{"compound": "rhombohedral VFe3Co4 intermetallic", "space_group": "R-3m", "method": "r²SCAN", "energy change from FM to the most stable non-FM ordering [meV per magnetic atom]": 46}